r²SCAN predicts that palladium at the coincidence-lattice interface of iridium (111) with the oxygen-terminated (0001) face of α-quartz SiO2 (most stable site, one solute atom per 0.83 nm², matched at 13:4 surface cells, rotated by 13.9°, SiO2 strained by -0.4% and -0.4%) (remark: an idealized interface, with no sites tried inside the SiO2; the partner has distorted) has a minimum Pd-Ir distance from the solute of 2.72 Å, a minimum Pd-O distance from the solute of 2.94 Å, a minimum Pd-Si distance from the solute of 3.38 Å, a net atomic charge of the Pd solute (Bader) of 0.11 e and a Pd solute Voronoi volume of 16.8 Å³.